CsLi<sub>2</sub>I<sub>3</sub> (#115); r²SCAN+SOC; m<sub>e</sub>*: 0.35 m0
LiH<sub>4</sub>PCO<sub>3</sub> (#14), +2.4% strain applied along the [010] axis; rVV10 (remark: doubtful); hole conductivity effective mass (directional harmonic mean): 3.949 m0
Cu2Ga2S3Te (C2); GGA-PBEsol; lattice parameter along the a axis: 12.10 Å; b lattice parameter: 5.446 Å; unit cell dimension c: 5.468 Å; ρ<sub>calc</sub>: 5.041 g/cm^3; average distance from each atom to its closest neighbor: 2.317 Å; ∠(a, c) of the conventional cell: 116.3 degrees
SC16 GaAs (#205), -4.5% axial strain along [111] at fixed cross-section; HSE; total energy per atom referenced to zero strain: 20.17 meV per atom; σ (uniaxial, tension positive): -6.968 GPa
Sr<sub>2</sub>CdPBi (#11); r²SCAN; ρ<sub>calc</sub>: 5.270 g/cm^3; average distance from each atom to its closest neighbor: 2.761 Å; lattice parameter along the a axis: 8.043 Å; b lattice parameter: 4.577 Å; unit cell dimension c: 9.400 Å; ∠(a, c) of the conventional cell: 106.1 degrees
CdGaSbS (#160), (11-20)-plane biaxial strain: +1.5%; SevenNet-l3i5+D3(BJ) (machine-learned potential); total energy per atom referenced to zero strain: 2.637 meV per atom; average in-plane stress (σ<sub>xx</sub> + σ<sub>yy</sub>)/2 (tensile > 0): 1.054 GPa
BaSrCaFeO6 (F-43m); SCAN (remark: doubtful: it includes the strain energy of another functional's geometry); formation energy: -2.5 eV/atom
In<sub>3</sub>Ga<sub>2</sub>As<sub>3</sub>Sb<sub>2</sub> (#119), -1.6% strain applied along the [100] axis; r²SCAN; unit cell dimension c: 30.89 Å; ρ<sub>calc</sub>: 5.558 g/cm^3; average distance from each atom to its closest neighbor: 2.605 Å; minimum first-shell distance around Ga: 2.525 Å; first-shell Ga bond distance (max.): 2.641 Å